Q: What does HSE06 give for monoclinic PbGe₃SSe₃ in #8?
A: The d_min(Se–first shell) is 2.560 Å and the longest center-to-vertex distance in the Se coordination polyhedron is 3.430 Å.

Q: What does HSE06+D3 give for monoclinic GaIn₅Se₆ in #8?
A: The d_min(Se–first shell) is 2.461 Å and the longest center-to-vertex distance in the Se coordination polyhedron is 2.656 Å.

Q: What does HSE06 give for monoclinic Ca₄BaTe₃Se₂ in #8?
A: The d_min(Se–first shell) is 2.997 Å and the longest center-to-vertex distance in the Se coordination polyhedron is 3.232 Å.